Simulation summary

CsZn3F9 (space group P6/mmm) by r2SCAN -> L* (CIELAB colour) 65, redness (a*) -13, CIE b* 31, C* 34
spinel Rb2Hg(CN)4 by r2SCAN+rVV10 -> average electron effective mass 8.40 m₀
La1 Sb2 Se6 Tl3 (space group C2/m), 121Sb Mössbauer spectrum by r2SCAN+rVV10 -> δIS (Sb, rel. to InSb) -7.85 mm/s, quadrupole coupling eQV_zz at the Sb site 0.91 mm/s, principal EFG component Vzz at the Sb site -2.07 ×10²¹ V/m², EFG asymmetry parameter η at the Sb site 0.34
Sr3Al4Sn2 (space group P-62m) by r2SCAN -> average atomic basin volume of strontium from Bader analysis 20.0 Å³, average atomic basin volume of aluminum from Bader analysis 24.8 Å³, average atomic basin volume of tin from Bader analysis 40.0 Å³
Al1 As1 Ni5 (space group P4/mmm) by r2SCAN -> nearest-neighbour bond length d(Ni–As) 2.32 Å, nearest-neighbour bond length d(Ni–Al) 2.49 Å, Ni–Ni nearest-neighbor distance 2.49 Å
LaPtGe (space group Imm2) by r2SCAN -> mean interband ε″ (800–2500 nm) 24
Br6 In2 Pb1 Zn1 (space group R-3) by r2SCAN+rVV10 -> calculated electronic band gap 2.23 eV
Tl2Ag2PtO6 (space group C2/m) by r2SCAN -> [101] hole mass 1.8 m₀, hole effective mass along the b axis 3.6 m₀, hole effective mass mh* at 3° to the [10−1] axis 3.8 m₀
B2 S1 V5 (space group I4/mcm) by r2SCAN -> stiffness matrix element C11 531 GPa, stiffness matrix element C12 112 GPa, stiffness matrix element C13 130 GPa, stiffness matrix element C33 454 GPa, stiffness matrix element C44 199 GPa, stiffness matrix element C66 177 GPa
Mn1 Pd1 Ti2 (space group P4/mmm) by r2SCAN -> stiffness matrix element C11 287 GPa, stiffness matrix element C12 111 GPa, stiffness matrix element C13 154 GPa, stiffness matrix element C33 234 GPa, stiffness matrix element C44 63.3 GPa, stiffness matrix element C66 52.0 GPa
Al1 Nb6 Ru1 (space group Pm-3) by r2SCAN -> per-atom electron population of the occupied Nb(4d) states 4.2, normalized first moment of the occupied Nb 4d projected density of states about EF -2.12 eV, per-atom electron population of the occupied Ru(4d) states 7.2, normalized first moment of the occupied Ru 4d projected density of states about EF -2.70 eV, per-atom electron population of the occupied Al(3p) states 2.2, normalized first moment of the occupied Al 3p projected density of states about EF -2.74 eV
Ge1 Ir3 Y4 (space group Pmm2) by r2SCAN -> average volume per atom 21.9 Å^3/atom
C16H12N2 (space group P2_1/c) by r2SCAN+rVV10 -> formation energy -0.02 eV per atom
K3 N4 O12 Rb1 (space group R32) by r2SCAN -> E_hull 31 meV atom⁻¹, atomisation energy per atom 3.85 eV per atom, ρ_calc 2.09 g/cm³
Al3 Y2 (space group Fdd2) by r2SCAN -> per-atom electron population of the occupied Y(4d) states 2.1, normalized first moment of the occupied Y 4d projected density of states about EF -1.65 eV, per-atom electron population of the occupied Al(3p) states 2.3, normalized first moment of the occupied Al 3p projected density of states about EF -2.55 eV
Ir1 Rh1 Sr2 (space group Cm) by r2SCAN+rVV10 -> formation energy -0.20 eV per atom
Al3 Rh1 Sn2 Y3 (space group P-62m) by r2SCAN -> mean interband ε″ (800–2500 nm) 16
La1 Sb1 Y1 (space group I4/mmm) by r2SCAN+rVV10 -> plasma energy 3.39 eV, root mean square (RMS) electron velocity on the Fermi surface 4.20 ×10⁵ m/s, resistivity–mean free path product (ρλ) 19.7 ×10⁻¹⁶ Ω m², lowest plasma frequency ωp 2.01 eV, Drude plasma energy (maximum over directions) 3.91 eV, electrical resistivity times electron mean free path (ρ·λ) for transport along the best axis 15.6 ×10⁻¹⁶ Ω m²
Rb2Ga4O7 (space group P-31m) by r2SCAN -> electron density-of-states effective mass 0.30 m₀, effective density of states in the conduction band at 300 K 4.1e+18 cm^-3, gap to the next-higher conduction band 3.22 eV, hole effective mass mh* 2.8 m₀, hole DOS effective mass 15 m₀, effective DOS Nv (T = 300 K) 1.4e+21 cm^-3
Sc4GeC2S (space group P-6m2) by r2SCAN -> σ_abs/V for a small spherical nanoparticle in water at λ = 400–700 nm 17 μm²/μm³, σ_abs/V for a small spherical nanoparticle in water at λ = 700–1350 nm 4.1 μm²/μm³
Mn3F8·12H2O (space group P-1) by r2SCAN+U+rVV10 -> stiffness matrix element C24 -2.2 GPa, stiffness matrix element C25 1.1 GPa, stiffness matrix element C26 -4.7 GPa, stiffness matrix element C34 7.1 GPa, stiffness matrix element C35 -3.7 GPa, stiffness matrix element C36 -4.7 GPa
Ca1 F6 Np1 (space group Fm-3m) by r2SCAN+U -> net magnetization 0.38 Bohr magnetons per atom
Ge3 Ir4 Sc1 Sr2 (space group P-4m2) by r2SCAN -> imaginary part of the interband dielectric function at 3 eV 15, imaginary part of the interband dielectric function at 5 eV 7.4
Au4 Sc2 Zn5 (space group Fmmm) by r2SCAN -> per-atom electron population of the occupied Sc(3d) states 2.0, normalized first moment of the occupied Sc 3d projected density of states about EF -1.97 eV, per-atom electron population of the occupied Au(5d) states 9.7, normalized first moment of the occupied Au 5d projected density of states about EF -5.15 eV, per-atom electron population of the occupied Zn(3d) states 10, normalized first moment of the occupied Zn 3d projected density of states about EF -7.62 eV
C6H14ClNO6 (space group P2_1) by r2SCAN+rVV10 -> stiffness matrix element C44 8.1 GPa, stiffness matrix element C55 10.2 GPa, stiffness matrix element C66 4.8 GPa, stiffness matrix element C15 -0.5 GPa, stiffness matrix element C25 1.7 GPa, stiffness matrix element C35 2.0 GPa
Ga1 O1 Zr3 (space group Cmcm) by r2SCAN -> formation energy -1.50 eV per atom
Bi1 La4 Se2 Sn1 (space group P2/m) by r2SCAN+rVV10 -> mean Bader charge on lanthanum atoms 1.55 e, mean Bader charge on tin atoms -1.77 e, mean Bader charge on bismuth atoms -1.58 e, mean Bader charge on selenium atoms -1.44 e
Co4 Ge4 Y3 (space group I-43m) by r2SCAN -> average volume per atom 17.2 Å^3/atom
Al1 Si2 Ti2 (space group P4/mbm) by r2SCAN -> imaginary part of the interband dielectric function at 3 eV 16, imaginary part of the interband dielectric function at 5 eV 12
At1 Br3 Mn2 (space group P-3m1) by r2SCAN+U+rVV10 shifted to the HSE06 gap -> ordinary refractive index at 589 nm 2.14, c-axis refractive index at 589 nm 2.10
In3 La3 Pd2 Rh1 (space group P-62m) by r2SCAN -> average volume per atom 23.9 Å^3/atom
Bi1 In1 K2 S4 (space group P2/m) by r2SCAN+rVV10 -> average electron effective mass 0.32 m₀